First-principles data

| formula | system | theory | remark | initial-state O 1s binding-energy shift (relative to its element's mean in the defect-free film) [eV] | initial-state O 1s binding-energy shift (relative to the same atom without the defect) [eV] |
|---|---|---|---|---|---|
| amorphous InGaZnO4 (cooled at 270 K/ps) | O atom (bonded to 1 In and 2 Ga; to 1 In, 2 Ga and 1 Zn without the defect; 2.92 Å from the defect) at interstitial H (charge -1; as H on metal; nearest metals Zn at 1.6 Å, Ga at 2.4 Å, Ga at 2.6 Å, Zn at 3.3 Å and Zn at 3.4 Å) | r²SCAN | not checked against measurements; a learned potential made the glass; usually not the lowest form at this charge; includes a lasting rearrangement of the glass; without the cell's charged background, about 0.2 eV higher per unit of positive charge; with the core hole its sign may differ | 0.01 | -0.40 |